C15H9ClO2 (space group P-1) by r²SCAN+rVV10 -> distance to the next valence band 0.08 eV
La2Cu3In5 (space group Ibam) by r2SCAN meta-GGA -> resistivity times mean free path along worst axis 19.4 ×10⁻¹⁶ Ω m²
Cd3(SeO3)2(SeO4) (space group P2_1) by r2SCAN meta-GGA -> electrons per atom (filled shells, Cd 4d) 9.9, band centre from the valence band top (filled shells, Cd 4d) -6.07 eV, electrons per atom (filled shells, Se 4p) 1.8, band centre from the valence band top (filled shells, Se 4p) -4.74 eV, electrons per atom (filled shells, O 2p) 5.0, band centre from the valence band top (filled shells, O 2p) -2.42 eV
Na2PaTe3 (space group C2/m) by HSE06 hybrid DFT -> calculated least direct gap 2.33 eV
K6H2ICl3 (space group C2/m) by r²SCAN+rVV10 -> formation energy -1.5 eV per atom
Cu2TiSn (space group P4/mmm) by r2SCAN meta-GGA -> plasma frequency 2.75 eV, rms Fermi velocity 3.19 ×10⁵ m/s, resistivity times mean free path 27.2 ×10⁻¹⁶ Ω m², lowest plasma frequency 2.70 eV, highest plasma frequency 2.84 eV, resistivity times mean free path along best axis 23.1 ×10⁻¹⁶ Ω m²
CsNa2TeCl (space group Cmcm) by r²SCAN+rVV10 -> calculated least direct gap 2.90 eV, calculated band gap with spin-orbit coupling 2.71 eV
VIrPtZn (space group P4mm) by r2SCAN meta-GGA -> sizes of spin moments (with spin-orbit coupling, V) 1.01 μB
ordered Fe3Ge0.5Si0.5 (space group P4/mmm) by r2SCAN meta-GGA -> nearest neighbours (Fe–Fe) 2.54 Å, nearest neighbours (Fe–Si) 2.54 Å, nearest neighbours (Fe–Ge) 2.57 Å
Ag3Mg4F12 (space group Im-3) by r2SCAN meta-GGA -> reflectance (450 nm) 9 %, reflectance (550 nm) 6 %, reflectance (633 nm) 5 %, reflectance (650 nm) 5 %
GeN4H10F6 (space group P21/c) by r²SCAN+rVV10 -> energy above hull 128 meV/atom, cohesive energy 3.66 eV/atom, density 2.59 g/cm³; vs measured: GeN4H10F6 (monoclinic): density 2.406 g/cm³
Ag6AuZn (space group Amm2) by r2SCAN meta-GGA -> interband ε2 (3 eV) 2.0, interband ε2 (5 eV) 3.9